## B4-type ZnO with 25% of its cation sites occupied by Mg, columnar dopant ordering along the c axis, zero stress, Zn₃₆Mg₁₂O₄₈ supercell, homogeneous polarization switching via the layered hexagonal phase
r²SCAN+rVV10 results
remark: not checked against measurements
activation barrier for ferroelectric switching: 68.4 meV per formula unit
energy difference between the reversed and initial states at fixed dopant positions: 0.0 meV per formula unit

## 4H-SiC (P63mc), Mg on Si's site, 4H polytype, charge 0, spin 1, on the quasi-cubic site of Si, about Cs symmetry, nucleus: C with 4 Si at 1.88 to 1.90 Å, 5.47 Å from the atom with the most spin, mean of 2 alike
PBEsol on HSE06 geometries results
¹³C Fermi contact term a: 3.20 MHz
anisotropic ¹³C HFC A_aniso (A∥ = A_iso + 2A_aniso): 4.28 MHz
spin-up minus spin-down electron count in the atom's Voronoi cell: 0.082 electrons

## amorphous InGaZnO₄ with a low mass density of 5.53 g cm⁻³, O atom (bonded to 2 In and 1 Ga; 2.03 Å from the defect) at interstitial H (charge -1; as a hydroxyl; nearest metals In at 2.6 Å, Ga at 2.6 Å, Ga at 3.1 Å, In at 3.3 Å and Ga at 3.4 Å)
r²SCAN results
remark: such values missed their lab check; a learned potential made the glass; metals trap two of the electrons, and in HSE06 such forms are almost never as stable as charge +1
¹⁷O C_Q: -3.23 MHz
quadrupolar asymmetry parameter η_Q: 0.88

## wurtzite AlN with Ga on 16.7% of the cation sites and La on 16.7% of the cation sites, stress-free, one quasi-random Al32Ga8La8N48 cell, single domain
r²SCAN results
remark: the same calculation in r2SCAN+rVV10 missed its lab check
piezoelectric strain coefficient d33: 5.3 pm/V
piezoelectric strain coefficient d31: -2.6 pm/V
piezoelectric strain coefficient d15: -6.4 pm/V
clamped-film piezoelectric coefficient d33,f along c: 3.64 pm/V

## SiO2 on the polar faces of GaN, Ga atom (bonded to 3 N at 1.97 to 2.10 Å and 1 Ga at 2.67 Å; 1.8 Å from the defect's centre; 5.8 Å into the GaN from the interface at the Ga face (0001) of GaN) at an N vacancy (charge -1; 5.9 Å into the GaN from the interface at the N face (000-1) of GaN) in a stack
PBEsol ΔSCF on HSE06 geometries results
remark: atoms' shifts narrowly missed their lab check; one small model of the interface
Ga 2p BE shift (reference: mean line position inside defect-free GaN): -0.72 eV
initial-state part of ΔE_B(Ga 2p) w.r.t. the mean E_B of interior sites in GaN with the defect absent: -0.24 eV
Ga 2p CLS, final-state term (zero at the mean line inside defect-free GaN): -0.48 eV

## gaseous GeF(dmamp), name: (1-dimethylamino-2-methyl-2-propoxo)fluorogermanium
ωB97M-V without VV10//ωB97X-D3(BJ) results
remark: not checked against measurements
mean static electronic polarizability ⟨α⟩: 17.2 Å3

## AlN (aluminum nitride), Pb atom occupying an Al lattice site (PbAl), charge state -1, free-carrier scattering neglected, defect concentration 1 × 10²⁰ cm⁻³
HSE06 (partly with r²SCAN force constants) + T-matrix and Boltzmann transport results
remark: the same calculation in r2SCAN missed its lab check on dopants that give free carriers
average defect scattering rate of 2 THz phonons from mass contrast alone: 11 ns⁻¹
average defect scattering rate of 3 THz phonons from mass contrast alone: 260 ns⁻¹
average defect scattering rate of 4 THz phonons from mass contrast alone: 440 ns⁻¹
average defect scattering rate of 6 THz phonons from mass contrast alone: 80 ns⁻¹
average defect scattering rate of 8 THz phonons from mass contrast alone: 57 ns⁻¹
average defect scattering rate of 12 THz phonons from mass contrast alone: 77 ns⁻¹

## gas-phase reaction NbCl5(NHMe2) → NbCl5 + HNMe2
a collision-limit estimate on ωB97M-V//PBE0-D3(BJ) results
remark: not checked against measurements
log10(k∞,max/s⁻¹) at 200 °C: 5.7
log10(k∞,max/s⁻¹) at 300 °C: 7.9
log10(k∞,max/s⁻¹) at 400 °C: 9.5

## gallium zinc oxide (amorphous, 1 Ga per 2 Zn), H atom (neighbours Zn at 1.62 Å (which has 3 O), Zn at 1.89 Å (3 O), Zn at 2.24 Å (4 O); nearest O at 2.62 and 2.66 Å) at an O vacancy holding one H (charge 0; as H on metal; the missing O was bonded to 1 Ga and 3 Zn; nearest metals Zn at 1.7 Å, Zn at 1.9 Å, Zn at 2.3 Å, Ga at 2.7 Å and Zn at 3.3 Å)
LAK on r²SCAN geometries results
remark: not checked against measurements; a learned potential made the glass; this form is never the stable one in HSE06
¹H a_iso: 22.1 MHz
¹H hyperfine coupling tensor principal component (smallest in magnitude): 20.2 MHz
¹H A-tensor principal value (middle by absolute value): 20.9 MHz
¹H hyperfine coupling tensor principal component (largest in magnitude): 25.1 MHz

## ordered Hf₀.₅Zr₀.₅O₂ (Pc), La atom occupying a Zr lattice site (LaZr), polar orthorhombic phase, Hf and Zr in alternate (001) planes, charge +1, spin 1, about C1 symmetry, nucleus: O with 1 O at 2.08 Å, 1 Hf at 2.09 Å, 1 Zr at 2.13 Å and 1 La at 2.31 Å, 5.24 Å from the atom with the most spin
r²SCAN on HSE06 geometries results
remark: a lower, rearranged state exists; the defect's images may have set the spin's place
¹⁷O quadrupolar coupling constant C_Q: -8.10 MHz
spin-up minus spin-down electron count in the atom's Voronoi cell: 0.497 electrons

## the gas-phase reaction SiMe3I → SiMe2I + Me
PBE0-D3(BJ) results
bond dissociation enthalpy at 298 K: 366.6 kJ/mol
reaction entropy at a temperature of 298 K and a pressure of 1 bar: 174 J/(mol K)

## gallium zinc oxide (amorphous, 1 Ga per 5 Zn), O atom (bonded to 1 Ga and 3 Zn at 1.89 to 2.08 Å), pristine, quenched model 2
r²SCAN results
remark: such values missed their lab check; a learned potential made the glass
¹⁷O C_Q: -2.23 MHz
quadrupolar asymmetry parameter η_Q: 0.73

## an interstitial O2 molecule in amorphous In-Ga-Zn oxide (In:Ga:Zn = 2:3:1), at a site beside a void where it rests at charge 0 as a triplet O2 molecule, with O bonded to no metal, and O bonded to no metal
HISS results
remark: a learned potential made the glass; not checked against measurements, and a related check on crystals missed; one site in one model
transition level ε(0/2-) measured down from the CBM: 1.10 eV
transition level ε(0/-) measured down from the CBM: 1.07 eV
transition level ε(-/2-) measured down from the CBM: 1.13 eV

## phosphorus at the coincidence-lattice interface between Rh(111) and the N-terminated (000-1) face of wurtzite-structure AlN, 0.75 nm² of interface per solute atom, surface cell ratio 4:3, relative rotation 30°, residual AlN strain -0.1% / -0.1%
r²SCAN results
remark: not checked against measurements; an idealized interface, with no sites tried inside the AlN; includes a transfer of charge that parted faces wouldn't have
free-surface segregation energy of a solute from a substitutional site in bulk Rh to the AlN fracture surface (negative if bound): -2.55 eV

## gallium zinc oxide (amorphous, 5 Ga per 1 Zn), O vacancy holding one H (charge 0; as H on metal; the missing O was bonded to 3 Ga and 1 Zn; nearest metals Ga at 1.6 Å, Ga at 1.9 Å, Ga at 2.3 Å, Zn at 2.7 Å and Ga at 3.4 Å)
LAK on r²SCAN geometries results
remark: not checked against measurements; a learned potential made the glass; this form is never the stable one in HSE06
square root of the second central moment of the full EPR spectrum due to In, Ga and H hyperfine interactions: 91.9 mT
standard deviation of the full EPR spectrum due to In, Ga and H hyperfine splittings excluding the largest-contributing nucleus: 26.8 mT
spin-density participation ratio normalised to a cell of about 170 atoms: 0.038

## monoclinic hafnia (P2₁/c), vacancy–F defect pair (VO–FO), on O bonded to 3 Hf at 2.08 Å on average and O bonded to 3 Hf at 2.08 Å on average, magnetization 1 μB per cell at charge +2 and 0 μB per cell at charge +1, not the lowest-energy form at charge +1
HSE results
remark: the pair isn't bound at some charges; the host also self-traps holes; such values missed their lab check
spectral width of the emission at T = 0 K (h⁺ capture, initial q = +1): 0.49 eV

## 2×1-reconstructed clean Si(001), reaction In (second layer) + Si (top layer) → In (top layer) + Si (second layer) (direct exchange between the top two layers; the two bonded atoms swap places directly, with no adatom or vacancy to help), A = 2.36 nm² per surface cell
transition-state theory on rev-vdW-DF2//r²SCAN+rVV10 results
remark: not checked against measurements; the surface rearranged as it relaxed
common logarithm of the reaction rate constant over the barrier (s⁻¹) at T = 400 °C: 7.5
common logarithm of the reaction rate constant over the barrier (s⁻¹) at T = 600 °C: 8.9
common logarithm of the reaction rate constant over the barrier (s⁻¹) at T = 800 °C: 9.7
common logarithm of the reaction rate constant over the barrier (s⁻¹) at T = 1000 °C: 10.3

## CoSi₂ (cobalt disilicide) (Fm-3m), Ag interstitial (Agᵢ)
PBEsol + defect scattering theory results
remark: not checked against measurements
residual resistivity per atomic percent in the dilute limit: 8.66 μΩ cm per at.%

## SiH₂ adsorbed at the bare (0001) face of α-Al₂O₃, coverage 0.73 per nm², reacted: split into Si (on O) and 2 × H (on Al), 2 Si-H bonds opened
RPBE-D3//r²SCAN+rVV10 results
remark: not checked against measurements; other products may be lower
reaction energy for chemisorption from the gas, with reaction at the surface (negative = exothermic): -3.28 eV

## gaseous SnCl2, name: tin dichloride
binary-encounter-Bethe (BEB) theory on Hartree-Fock orbitals with an ωB97M-V threshold results
remark: not checked against measurements
electron-impact total ionization cross section (TICS) at 100 eV: 9.59 Å²
electron-impact total ionization cross section (TICS) at 200 eV: 7.19 Å²
electron-impact total ionization cross section (TICS) at 500 eV: 4.02 Å²
electron-impact total ionization cross section (TICS) at 1000 eV: 2.39 Å²

## amorphous SiO₂ with 4.1 OH/nm², reaction W(CO)6 → W(CO)5* + CO at a full inhibitor layer of (dimethylamino)trimethylsilane (bound by SiMe3(NMe2) + H* → SiC3H9* + C2H7N; 2.8 per nm²), A = 1.45 nm² per cell
ωB97M-V//r²SCAN+rVV10 results
remark: not checked against measurements; one patch of a glass that a learned potential made; the slab has a lower form
reaction energy to the adsorbed products, relative to the separated reactants: 0.86 eV
ΔE_rxn (separated reactants → separated products): 0.96 eV

## sinoite (disilicon dinitride oxide), missing Si atom (VSi), charge -1, spin 1/2, about C1 symmetry, nucleus: O with 2 Si at 1.62 to 1.63 Å, 2.64 Å from the atom with the most spin
PBEsol on HSE06 geometries results
remark: this charge is never the stable one
isotropic ¹⁷O hyperfine constant A_iso: -2.84 MHz
electron–nuclear dipolar coupling constant T for ¹⁷O (A∥ = A_iso + 2T): -7.57 MHz
¹⁷O quadrupolar coupling constant C_Q: -4.83 MHz
spin-up minus spin-down electron count in the atom's Voronoi cell: 0.043 electrons

## reaction Mo(N(CH3)2)4* → Mo(CH3NCH2)(N(CH3)2)3* + H* on Mo(110) precovered with 9.1 NH per nm², in-plane cell area 1.75 nm²
harmonic transition-state theory on RPBE//rev-vdW-DF2 results
remark: the layer rearranges into a higher form than its reference, and a lower one may exist; may be too fast, as any rise to the separated fragments isn't counted; the reactant is unbound in this method, so this means little
log10 k_f(200 °C) in s⁻¹: 6.3
log10 k_f(300 °C) in s⁻¹: 7.4
log10 k_f(400 °C) in s⁻¹: 8.2

## atomic H on the Ru/Si-terminated CsCl-type RuSi(110) surface, H coverage 9.6 atoms/nm² (7 per cell), most weakly bound adatom at its most stable site, the rest staying adsorbed
rev-vdW-DF2 results
maximum displacement d_max of any host atom in response to all H in the supercell: 0.16 angstrom
substrate deformation energy per supercell caused by all its H atoms: 0.22 eV

## diamond cubic Si (Fd-3m), interstitial As, in its lowest form at each charge
DD-r²SCAN results
minimum eigenvalue of the elastic dipole tensor P(q = -1), electron chemical potential at the VBM (positive for a defect that expands the host): 3.5 eV
P_2 (principal elastic dipole components ordered P_1 ≤ P_2 ≤ P_3, positive = expansive), q = -1, E_F = E_VBM: 6.2 eV
largest eigenvalue of the defect force-dipole tensor at charge -1, with the Fermi level at the valence band edge (positive when the defect expands the lattice): 24.3 eV

## amorphous 4:1:1 indium-gallium-zinc oxide, In atom (with a share of the trapped electrons; neighbours O at 2.07, 2.10, 2.30 and 2.43 Å; nearest metal Ga at 2.80 Å; 1.67 Å from the defect) at an O vacancy (charge 0; the missing O was bonded to 1 In, 1 Ga and 2 Zn; nearest metals Ga at 1.6 Å, In at 1.7 Å, Zn at 2.4 Å, Zn at 2.5 Å and Zn at 3.5 Å)
HSE06 ΔSCF on r²SCAN geometries results
remark: not checked against measurements; a learned potential made the glass
In 3d core-level shift (CLS) from the mean In binding energy in the pristine film: -0.31 eV

## single Rh adatom on 2 ML pseudomorphic Ir/Rh(111)
GGA-PBEsol results
remark: the added element's arrangement is assumed
d_min(adatom–Ir) at the lowest-energy adsorption site: 2.48 angstrom
vertical distance above the outermost atom of the clean surface, at the minimum-energy site: 1.95 angstrom
net atomic charge from Bader analysis at the most stable site: 0.09 e
adatom local spin magnetic moment, magnitude, by Hirshfeld analysis at the energetically most favorable site: 0.00 μB
energy of the hcp hollow relative to the fcc hollow: -0.010 eV

## Ga₂O₃ with an amorphous structure, Ga atom (neighbours O at 1.88, 1.90, 1.90 and 1.99 Å; nearest metal Ga at 2.76 Å; 2.0 Å from the defect) at an O vacancy (charge +1; the missing O was bonded to 3 Ga; nearest metals Ga at 1.7 Å, Ga at 2.0 Å, Ga at 2.8 Å, Ga at 3.1 Å and Ga at 3.4 Å)
r²SCAN results
remark: not checked against measurements; a learned potential made the glass; it may ionize in a larger cell; this method's Ga and In couplings were 30 to 70% too small in two measured radicals; the isotropic part lacks core polarization; this form is never the stable one in HSE06
isotropic average Tr(A)/3 of the ⁶⁹Ga hyperfine tensor: 1137 MHz
gallium-69 principal hyperfine value of least magnitude: 1107 MHz
⁶⁹Ga HFC tensor principal value of intermediate magnitude: 1111 MHz
largest-magnitude principal component of the gallium-69 hyperfine interaction: 1194 MHz

## a bilayer of α-In2Se3 (fourfold side up) on α-In2Se3 (fourfold side down) in AbBcA BaCcB stacking, sites lettered from the bottom, anions in capitals, doped by two symmetric gates, carriers at 300 K, atoms held fixed
rev-vdW-DF2 results
remark: not checked against measurements
fraction of free carriers localised on layer 1 from the bottom at an electron concentration of 0.3×10¹³ cm⁻²: 0.48
fraction of free carriers localised on layer 2 from the bottom at an electron concentration of 0.3×10¹³ cm⁻²: 0.52
fraction of free carriers localised on layer 1 from the bottom at an electron concentration of 1×10¹³ cm⁻²: 0.48
fraction of free carriers localised on layer 2 from the bottom at an electron concentration of 1×10¹³ cm⁻²: 0.52
fraction of free carriers localised on layer 1 from the bottom at an electron concentration of 3×10¹³ cm⁻²: 0.49
fraction of free carriers localised on layer 2 from the bottom at an electron concentration of 3×10¹³ cm⁻²: 0.51

## aqueous-phase conversion of [Bi(NH₃)₂(H₂O)₆]³⁺ to [Bi(NH₃)₃(H₂O)₃]³⁺ by uptake of neutral NH₃ and loss of 3 H₂O
ωB97M-V/C-PCM//B3LYP-D4 with no outer waters results
remark: the same calculation in ωB97M-V/SMD missed its lab check
log K for binding at 25 °C: 1.9

## CH3C(CH2)NH adsorbed on Si-terminated NiSi2(111)
rev-vdW-DF2 results
remark: this method missed its lab check
formation energy E_f with respect to gaseous CH₄, NH₃ and H₂: 2.07 eV

## amorphous-phase HfSiO₄, reaction Hf-O + HCl → Hf-Cl + H-O of one molecule with one Hf-O bond, one typical site: 2.11 Å bond, attacked Hf with 6 O neighbors, leaving O with 1 Si and 2 Hf neighbors, angles to the bond 92° and 135°
r²SCAN on r²SCAN+rVV10 geometries results
remark: the same calculation in r2SCAN+rVV10 missed its lab check on reaction energies; a learned potential made the glass; other bonds change too; the search is unsure in glasses with a metal; the attacked bond doesn't fully break
net reaction energy E_rxn (reference: molecule in vacuum and empty glass matrix, negative values favorable): 1.12 eV